At the r²SCAN level, a Mo$_3$B$_2$(100) slab (space group P4/mbm, tetragonal) (top layer Mo, then B) shows a WF of 4.5 eV.